Calculated properties

compound & symmetry & case & functional & conduction band minimum below the vacuum level [eV] \\
\hline
ordered ZnSn0.5Ge0.5N2(001) surface & I-4 & outermost layer Zn (out of ZnSn), subsurface 2 N, from the bulk band edges & hybrid DFT (HSE06) & 3.16 \\
CdAg2SiTeS3(110) surface & Cm & outermost layer half a plane of Cd, subsurface Te, from the bulk band edges & DFT (r2SCAN) & 3.97 \\
Al4CO4(010) surface & Cmc2_1 & outermost layer O (out of CO), subsurface C (out of CO) and 2 Al, from the bulk band edges & DFT (r2SCAN) & 3.14 \\
InMgBr3(101) surface & Pnma & outermost layer Br, subsurface In, from the bulk band edges & r2SCAN+rVV10 & 4.09 \\
tetragonal CsAuI3 perovskite & I4/mmm & (101) surface, ending in half a plane of Cs over 2 I, from the bulk band edges & r2SCAN+rVV10 & 5.28 \\
kyawthuite (BiSbO4) & C2/c & (11-1) facet, outermost layer O, subsurface Bi and O, from the bulk band edges & hybrid DFT (HSE06) & 2.96 \\
Ir2S3(001) surface & Pbcn & outermost layer half a plane of S, subsurface S and Ir, from the bulk band edges & hybrid DFT (HSE06) & 4.66 \\
ordered GeTe0.25Se0.75(100) surface & Pmn2_1 & outermost layer Ge2Se2, subsurface Ge2TeSe, from the bulk band edges & r2SCAN+rVV10 & 3.87 \\